Calculated properties

Formula & Case & Theory & Remark & Energy relative to the polar phase [meV per 4-atom cell] \\
\hline
2D GeS (monolayer, SnS prototype) & at -1% biaxial strain, in a form with the polar displacement turned along the zigzag axis, on the polar form's lattice & r2SCAN+rVV10 & not checked against measurements; the gap closes away from the polar form, so it's sensitive to the k-mesh & 812.50 \\
2D GeSe (monolayer, SnS prototype) & at +2% biaxial strain, in a form with the cell's two metals shifted opposite ways, on the polar form's lattice & DFT (PBEsol) & not checked against measurements & 62.50 \\